DFT results

bare AlN(10-10), surface N atom (bonded to H and 3 Al; 0.1 Å above the adsorbate-free surface's top heavy atom) beside reacted acetylacetone (enol) (split into C5H7O2 (on Al and N) and H (on N)), coverage 1.08 per nm²; r²SCAN ΔSCF on r²SCAN+rVV10 geometries (remark: its lab check passed, but had no case like this; other products may be lower); core-level N 1s binding energy (from the vacuum level of the adsorbate-free surface, calibrated to one measured line): 402.33 eV; core-level N 1s binding-energy shift (relative to the substrate's own line): 1.22 eV; initial-state part of the N 1s shift (relative to the substrate's own line): 0.51 eV; final-state (screening) part of the N 1s shift (relative to the substrate's own line): 0.71 eV
(101) surface of α-cristobalite SiO$_{2}$ with a single-silanol density of 4.9 nm⁻², N atom (in Br2H2HfN; bonded to 2 H and Hf; accepting an H bond from O) of the adsorbed product of the step O-HfBr3* + NH3 → O-HfBr2(NH2)* + HBr (earlier: HfBr4 binds at O-H and loses Br as HBr), 0.61 nm⁻² coverage; r²SCAN ΔSCF on r²SCAN+rVV10 geometries (remark: its lab check passed, but had no case like this; the product may have lower forms); core-level N 1s binding energy (from the vacuum level of the adsorbate-free surface, calibrated to one measured line): 403.89 eV
hydroxylated monoclinic HfO$_{2}$(001) surface (7.6 bridging OH/nm²), N atom (in C6H18N3Sn; bonded to 2 C and Sn; one of 2 alike) of the adsorbed product of the step O-H* + Sn(NMe2)4 → O-Sn(NMe2)3* + HNMe2, 0.95 nm⁻² coverage; PBEsol ΔSCF on r²SCAN+rVV10 geometries (remark: its lab check passed, but had no case like this; the product may have lower forms); core-level N 1s binding energy (from the vacuum level of the adsorbate-free surface, calibrated to one measured line): 402.55 eV
bare β-Si$_{3}$N$_{4}$ (0001) surface, surface N atom (bonded to 2 Si, and to Zn of the adsorbate; 0.2 Å below the adsorbate-free surface's top heavy atom; N-Si 1.69 to 1.73 Å, N-adsorbate Zn 1.95 Å) beside reacted ZnEt2 (split into C2H5Zn (on N and Si) and C2H5 (on Si)), 0.67 nm⁻² coverage; r²SCAN ΔSCF on r²SCAN+rVV10 geometries (remark: its lab check passed, but had no case like this; the surface is metastable, as it has a lower form; other products may be lower); core-level N 1s binding energy (from the vacuum level of the adsorbate-free surface, calibrated to one measured line): 402.12 eV; core-level N 1s binding-energy shift (relative to the substrate's own line): -0.52 eV; initial-state part of the N 1s shift (relative to the substrate's own line): -0.24 eV; final-state (screening) part of the N 1s shift (relative to the substrate's own line): -0.28 eV
distorted, bare (100) slab of cubic TaN, surface N atom (bonded to Ta, and to C of the adsorbate; 1.6 Å above the adsorbate-free surface's top heavy atom) beside reacted CO (turned into CNO (with N from the slab, on Ta)), 0.65 nm⁻² coverage; RPBE ΔSCF on r²SCAN+rVV10 geometries (remark: its lab check passed, but had no case like this; the thin slab distorts; the surface is metastable, as it has a lower form; includes a rearrangement of the slab; the slab is probably too thin, so it may be 0.4 eV off; other products may be lower); core-level N 1s binding energy (from the Fermi level, calibrated to one measured line): 398.60 eV; core-level N 1s binding-energy shift (relative to the substrate's own line): 0.15 eV
TiN(111) with a mixed O/OH termination (O:OH = 2:1) filling all sites of the next N layer, N atom (bonded to 2 H and 2 C) of intact adsorbed HNMe2, 1.08 nm⁻² coverage; r²SCAN ΔSCF on r²SCAN+rVV10 geometries (remark: its lab check passed, but had no case like this; an idealized termination; at best metastable, as a reacted form is lower; the hole is probably overscreened in this small cell); core-level N 1s binding energy (from the Fermi level, calibrated to one measured line): 401.77 eV; core-level N 1s binding-energy shift (relative to the substrate's own line): 4.55 eV; final-state (screening) part of the N 1s shift (relative to the substrate's own line): 2.47 eV
(2×2)-O_fcc/Ir(111) at θ_O = 0.25, N atom (bonded to O, and to Ir of the surface) of intact adsorbed NO, 0.98 nm⁻² coverage; RPBE ΔSCF on r²SCAN+rVV10 geometries; core-level N 1s binding energy (from the Fermi level, calibrated to one measured line): 400.63 eV
a-Al$_{2}$O$_{3}$ functionalized with OH at 7.2 groups/nm², N atom (bonded to 3 C, and to Al of the surface) of intact adsorbed NMe3, 0.90 nm⁻² coverage; HSE06 ΔSCF on r²SCAN+rVV10 geometries (remark: one small patch, and a learned potential made the glass; the surface is metastable, as it has a lower form); core-level N 1s binding energy (from the vacuum level of the adsorbate-free surface, calibrated to one measured line): 405.84 eV